Calculated properties

- a single Ru adatom on Cu(111) with Co in a quarter of its top layer: transition-state theory on PBEsol (remark: not checked against measurements; a lower site may have been missed; a lower route may have been missed; the added element's arrangement is assumed) surface-diffusion hop rate per path, lowest-barrier direction, 25 °C 0.00020 s⁻¹, surface-diffusion hop rate per path, lowest-barrier direction, 100 °C 0.31 s⁻¹, surface-diffusion hop rate per path, lowest-barrier direction, 250 °C 1300 s⁻¹, surface-diffusion hop rate per path, lowest-barrier direction, 400 °C 140000 s⁻¹
- individual Mo atom on the (10-10) surface of Ru: transition-state theory on RPBE with PBEsol's prefactor (remark: the same calculation in r2SCAN+rVV10 missed its lab check on barriers; the slab's magnetism may be an artefact) surface-diffusion hop rate per path, lowest-barrier direction, 25 °C 1.1e+06 s⁻¹, surface-diffusion hop rate per path, lowest-barrier direction, 100 °C 2.2e+07 s⁻¹, surface-diffusion hop rate per path, lowest-barrier direction, 250 °C 6.8e+08 s⁻¹, surface-diffusion hop rate per path, lowest-barrier direction, 400 °C 4.6e+09 s⁻¹
- single Mo atom adsorbed on a two-monolayer pseudomorphic Mo film on W(110): transition-state theory on PBEsol with r²SCAN+rVV10's prefactor (remark: not checked against measurements; the added element's arrangement is assumed) surface-diffusion hop rate per path, lowest-barrier direction, 25 °C 44 s⁻¹, surface-diffusion hop rate per path, lowest-barrier direction, 100 °C 6100 s⁻¹, surface-diffusion hop rate per path, lowest-barrier direction, 250 °C 1.7e+06 s⁻¹, surface-diffusion hop rate per path, lowest-barrier direction, 400 °C 3.9e+07 s⁻¹